## tetragonal Co9Pt2Pd in P4/mmm, tetragonal
SevenNet-l3i5 (machine-learned potential) results
mean atomic volume: 12.2 Å³ per atom

## trigonal Cu2ClBr in P3m1, trigonal
GFN1-xTB (tight binding) results
m_h* (harmonic average over directions): 3.660 m_e

## La2S2Te in P-3m1
HSEsol results
calculated band gap: 2.64 eV

## InGaSeTe, sheet
DFT (PBEsol) results
calculated band gap: 0.38 eV

## cubic LiAlCo4Se8 in F-43m, cubic
r2SCAN meta-GGA results
electron effective mass m*: 0.34 m_e

## trigonal Ge3Si5 in P3m1, trigonal
DFT (PBEsol) results
cell parameter a: 3.894 Å
unit cell dimension c: 12.84 Å
crystal density: 3.528 g/cm³
average nearest-neighbor distance: 2.377 Å
shortest center-to-vertex distance in the Ge coordination polyhedron: 2.393 Å
maximum first-shell Ge–neighbour separation r_max: 2.466 Å

## MnFePtNi in P4mm
DFT (PBEsol) results
remark: doubtful
cell parameter a: 3.084 Å
unit cell dimension c: 5.359 Å
crystal density: 11.88 g/cm³
average nearest-neighbor distance: 2.537 Å

## tetragonal NiAgPt2 in P4/mmm, tetragonal, at the lattice parameters of NiAgCu2
DFT-LDA results
average DOS within approximately ±0.2 eV of the Fermi level: 1.162 states/eV per atom
largest single-site spin moment (m_max): 0.000 Bohr magnetons

## monoclinic PbGa2O4 in Cc, monoclinic, biaxially strained by +0.75% in the (001) plane
DFT (PBE) results
remark: doubtful
m_h* (harmonic average over directions): 2.696 m_e

## β-Ag2HgI4, biaxially strained by +2.4% in the (001) plane
DFT (PBEsol) results
remark: without LO-TO splitting
maximum zone-center phonon frequency (no LO-TO splitting): 124 cm-1

## trigonal HfSnS3Se in P3m1, trigonal, uniaxial [1-100] strain of +2.4%
rev-vdW-DF2 results
cell parameter a: 3.747 Å
unit cell dimension c: 11.83 Å
crystal density: 5.532 g/cm³
average nearest-neighbor distance: 2.591 Å
shortest center-to-vertex distance in the S coordination polyhedron: 2.549 Å
maximum first-shell S–neighbour separation r_max: 2.628 Å

## orthorhombic ZrNbN2 in Imma, orthorhombic, uniaxial [100] strain of +0.5%
r2SCAN meta-GGA results
cell parameter a: 6.399 Å
unit-cell edge length b: 8.989 Å
unit cell dimension c: 6.340 Å
crystal density: 7.728 g/cm³
average nearest-neighbor distance: 2.244 Å
shortest center-to-vertex distance in the Nb coordination polyhedron: 2.239 Å